Computed values

CaF2 (Fm-3m), vacancy of Ca, net spin 1 μB at charge -1 and 0 μB at charge -2
functional: r2SCAN
remark: such energies were too low in their lab check
vertical luminescence energy for conduction-band electron capture, initial defect charge -1: 3.97 eV
vertical photoionisation energy for hole release from charge state -1: 4.06 eV

diamond(100)-(2×1) with each dimer atom capped by one H, etch step (*C)2(*CH)CH + HF(g) + HF(g) → (*C)2(*CH)CF + HF(g) + H2(g) (HF replacing H, with a second HF as the proton's relay), simulation box with 1.01 nm² in-plane area
functional: r²SCAN+rVV10
remark: the saddle may be that of another motion; charges from the smooth valence density
net atomic charge of the reacting C in the TS from Bader analysis: 0.02 e

InAlP2 (P-4m2), C on In's site, in the growth that favours it most, with chemical potentials relative to the elements of 0 eV for C and -0.76 eV for In
functional: r²SCAN with HSE06 band edges
remark: an unsure finite-size correction; not checked against measurements
energy of formation for net charge -3 with the electron chemical potential at the VBM: 10.42 eV

Si2N2O, recoiling O atom, sinoite structure, axes c < b < a, bonded to 2 Si, 200-atom cell at 0 K, kicked along [-0.15 1 0.99], 64° from pointing at a bonded neighbour, on a line that passes 0.7 Å from the O atom 3.3 Å ahead, one trajectory after a recoil of 15.7 eV
functional: r2SCAN
remark: not checked against measurements
total formation energy of the relaxed residual defects: 8.48 eV

NbAs (I41md), free-standing 2.95 nm thick (001) film, 20 atomic layers, unlike faces with the top one Nb-terminated, with 8.3 N atoms/nm² adsorbed in an ordered layer on the top face, 300 K, current along the more conductive in-plane <100> axis
functional: PBEsol on rescaled r²SCAN geometries
remark: not checked against measurements
G_ball/W: 8.87 G₀/nm
ballistic electrical conductance divided by cross-section area: 0.235 ×10¹⁵ S/m²
bulk-normalized ballistic conductance per area: 4.33
σ/σ_bulk (same constant τ): 3.46
ballistic conductance relative to the clean film along the same crystal direction: 0.985

reaction Hf(NH3)CpCl* → Hf(HCl)(NH2)(Cp)* on Hf/N-terminated HfN(100)
functional: RPBE//rev-vdW-DF2
remark: only an estimate, as no saddle converged; a reactant or product has no intact minimum
activation barrier relative to the adsorbed reactant: 1.89 eV

rutile GeO₂ (P4₂/mnm), Sbᵢ migration, path: the lowest for long-range travel, charge +3
functional: PBEsol
remark: a rival form or path lies close; not checked against measurements
migration volume (positive if pressure raises the barrier): 1.8 Å³
dE_m/dε for in-plane biaxial strain, (001) plane (ε > 0 in tension): -146 meV/%
smallest signed change in migration barrier per unit tensile strain over all orientations, uniaxial stress along [100]: -123 meV/%
highest change in migration barrier per unit tensile strain over all orientations, uniaxial stress along [100]: 51 meV/%

the reaction cyclo[C(CH3)(SiH2)CHCHCHCH]* → cyclo[C(CH3)(SiH)CHCHCHCH]* + H* on Si-terminated ZrSi2(021) (axes c < a < b)
functional: RPBE//rev-vdW-DF2
remark: not checked against measurements
reaction energy with each species adsorbed separately: -0.32 eV

reaction Ir(C2H4)2(acac)* → Ir(C2H4)2* + acac* on Ir(211) precovered with 4.4 Al per nm², 1.82 nm² cell, acac: acetylacetonate
functional: RPBE//rev-vdW-DF2
remark: the barrier may be far too high, as the path may not begin at the reactant's lowest pose; no saddle was found on the path; the clean surface's value is doubtful
ΔE_max of the proposed path (covered − clean surface, gas-phase reference): -0.04 eV

single cesium atom on free-standing graphene with a V2(555-777) defect
functional: RPBE on r²SCAN+rVV10 geometries
remark: not checked against measurements
energy barrier for passing through the monolayer from the landing site: 14.11 eV

single W adatom on Ge-substituted Al(111) (Ge in 1/4 of the top layer)
functional: PBEsol
remark: not checked against measurements; the adatom is metastable, as it's lower once it enters or rearranges the surface; it may sink or react before it hops; functionals disagree on its spin; the added element's arrangement is assumed
activation energy for adatom hopping along the easiest direction: 0.540 eV
exchange diffusion barrier with a surface atom: 0.016 eV

S-for-Si substitution at the CSL interface of tetragonal MoSi₂(110) and WC-type TaN(0001) (N-terminated), substituting for Si 1.1 Å from the interface plane, one solute atom per 0.71 nm², matched at 4:9 surface cells, rotated by 0.1°, TaN strained by 2.8% and 2.5%
functional: r2SCAN
remark: not checked against measurements; an idealized interface, with no sites tried inside the TaN; the solute relaxes over 1 Å off that site
energy of the segregated solute minus that of the solute on a substitutional site in bulk MoSi₂: -0.88 eV